Calculated properties

Crystal	Space group	Case	Theory	Remark	Result	experiment
WOsP4	Cm, no. 8	-	DFT-PBE	-	density of electronic states g(E) within roughly 0.2 eV on either side of the Fermi level 0.165 states/eV per atom	-
Ta2S5	Cmmm, no. 65	under 3 GPa	revTPSS	-	density of electronic states g(E) within roughly 0.2 eV on either side of the Fermi level 0.510 states/eV per atom	-
Fe3AlH	Pm-3m, no. 221	ε_[110] = -2.4%, uniaxial	DFT (LDA)	-	density of electronic states g(E) within roughly 0.2 eV on either side of the Fermi level 1.005 states/eV per atom; spin polarization around the Fermi energy -53.14 %; maximum local spin moment 1.955 μ_B	-
YPt2Ga2	I4/mmm, no. 139	-4.5% biaxial strain parallel to (110)	optB88-vdW	-	density of electronic states g(E) within roughly 0.2 eV on either side of the Fermi level 0.510 states/eV per atom	-
L12 YAl3	-	-	DFT-PBEsol	-	density of electronic states g(E) within roughly 0.2 eV on either side of the Fermi level 0.317 states/eV per atom; Fermi velocity averaged over the Fermi surface 7.743 10⁵ m/s	-
GeSi3C3Sn	Cm, no. 8	+1% biaxial strain parallel to (100)	DFT-r2SCAN	-	density of electronic states g(E) within roughly 0.2 eV on either side of the Fermi level 0.074 states/eV per atom; strain energy 3.068 meV per atom; average in-plane stress (tensile positive) 3.602 GPa	-
PbLaSn2O6	R32, no. 155	-	r²SCAN+D3(BJ)	-	density of electronic states g(E) within roughly 0.2 eV on either side of the Fermi level 0.137 states/eV per atom	-
PtInSn	F-43m, no. 216	ε_[001] = +3.6%, uniaxial	DFT-r2SCAN	-	density of electronic states g(E) within roughly 0.2 eV on either side of the Fermi level 0.306 states/eV per atom; Fermi velocity averaged over the Fermi surface 10.67 10⁵ m/s	-
CoPd2Pt	P2/m, no. 10	lattice fixed to that of CoPd2Ni	DFT-PBEsol	-	density of electronic states g(E) within roughly 0.2 eV on either side of the Fermi level 1.221 states/eV per atom; Fermi velocity averaged over the Fermi surface 3.092 10⁵ m/s; spin polarization around the Fermi energy -50.98 %; maximum local spin moment 1.921 μ_B; direction-averaged Drude plasma frequency 6.726 eV; ρ_0λ averaged over transport directions 5.456 10⁻¹⁶ Ω m²	-
Ru7Pt	Im-3m, no. 229	-	DFT (LDA)	doubtful	density of electronic states g(E) within roughly 0.2 eV on either side of the Fermi level 2.141 states/eV per atom	-
TaSiCSn	Pmm2, no. 25	-	DFT-PBEsol	-	density of electronic states g(E) within roughly 0.2 eV on either side of the Fermi level 0.542 states/eV per atom; Fermi velocity averaged over the Fermi surface 3.777 10⁵ m/s	-
MnFeCo	I4mm	+2% uniaxial strain along [100]	DFT-PBE	-	density of electronic states g(E) within roughly 0.2 eV on either side of the Fermi level 1.149 states/eV per atom; Fermi velocity averaged over the Fermi surface 2.783 10⁵ m/s; spin polarization around the Fermi energy 37.26 %; maximum local spin moment 2.366 μ_B	-
FeCrSi2	P2_1, no. 4	under uniaxial strain of +3% in the [100] direction, other dimensions fixed	DFT-PBEsol	-	density of electronic states g(E) within roughly 0.2 eV on either side of the Fermi level 0.889 states/eV per atom; spin polarization around the Fermi energy -8.33 %; maximum local spin moment 0.608 μ_B; strain energy 10.60 meV per atom; uniaxial stress (tension positive) 9.870 GPa	-
CoAgCu6	P4/mmm, no. 123	-3% biaxial strain parallel to (001)	DFT-PBE	doubtful	density of electronic states g(E) within roughly 0.2 eV on either side of the Fermi level 0.614 states/eV per atom; average in-plane stress (tensile positive) -4.709 GPa	-
Na2Ti2Sb2O	I4/mmm, no. 139	+2.4% biaxial strain parallel to (110)	DFT (LDA)	-	density of electronic states g(E) within roughly 0.2 eV on either side of the Fermi level 0.553 states/eV per atom; maximum local spin moment 0.000 μ_B	-
Zn3Mn	Pm-3m	-	DFT-PBEsol	not the ground state	density of electronic states g(E) within roughly 0.2 eV on either side of the Fermi level 0.560 states/eV per atom; Fermi velocity averaged over the Fermi surface 4.653 10⁵ m/s; spin polarization around the Fermi energy -12.58 %; maximum local spin moment 2.551 μ_B	Zn3Mn (α): ordered moment 2.5 μB (for Mn, neutron diffraction)